At the r2SCAN meta-GGA level, cubic intermetallic YbCu₄Cd (#216) (remark: doubtful) shows a density of states within about 0.4 eV of the Fermi level of 1.889 states/eV per atom. According to r2SCAN meta-GGA, a neutral Te vacancy (site 2 of 3) in SnGe4S2Te3 (Cm) (30-atom cell) has a mean outward shift of the defect site's first shell of neighbours of -0.740 Å and a largest shift of a host atom of 3.470 Å. At the DFT-LDA level, hexagonal CuIn₆Sb₂ (copper indium antimonide) (#189) (remark: doubtful: it includes the strain energy of another functional's geometry) shows an energy of formation of 0.07 eV/atom. At the DFT (PBEsol) level, Sr2TeS (P4/mmm) shows a density of 4.380 g/cm³, a mean distance to the nearest neighbour of 3.165 Å, a mean distance from Te to its 6 nearest neighbours of 3.166 Å and a mean distance from S to its 6 nearest neighbours of 3.166 Å. According to PBEsol+DMFT, the (001) face of cubic Ti₄MnSe₈ (titanium manganese selenide) (#216) (slab thickness = 10.4 Å) has a calculated band gap of 0.00 eV. According to SOGGA, the (100) tetragonal SrLi₂GeS₄ surface (#121) (slab thickness = 16.3 Å) has an electron affinity of 4.16 eV. At the DFT (PBEsol) level, the Co_Pd defect (next to 2 Al, 7 Pd and 4 Sc) in orthorhombic intermetallic Sc₂Pd₅Al (#55) (substituted fraction x = 1/20) shows a substitution energy of 0.94 eV. At the MS1 level, the (101) face of tetragonal Cs₃Au₂Br (cesium gold bromide) (#123) (slab thickness = 8.0 Å) shows an electron affinity of 1.39 eV.